DFT results

compound; system; theory; C-Al separation at the saddle point (bond formed in the reaction) [Å]; Al-F separation at the saddle point (bond formed in the reaction) [Å]; interatomic Al-C distance in the activated complex (bond cleaved by the reaction) [Å]; interatomic F-Al distance in the activated complex (bond cleaved by the reaction) [Å]; ω_imag at the TS, lower bound on its absolute value [cm-1]
α-AlF3(01-12) at its sixfold site; "ligand transfer F* + AlCl(CH3)2 → CH3* + AlFCl(CH3), which hands CH3 to a top Al atom (originally bonded to 6 F; already with 1 CH3 in place of as many F), 1.92 nm² cell"; r2SCAN+rVV10; 2.66; 1.95; 2.01; 3.50; 92